formula, symmetry, system, functional, remark, Li 1s core-level binding energy shift relative to substitutional Li on the Ga site in charge state -2 [eV]
wurtzite GaN, P63mc, "P on N's site next to interstitial Li, charge +1, atom: Li with 3 N at 1.98 to 1.99 Å, 6 Ga at 2.34 to 2.45 Å and 1 P at 2.54 Å, part of the defect", PBEsol ΔSCF on r2SCAN geometries, "such values missed their lab check, which had only other elements", 3.63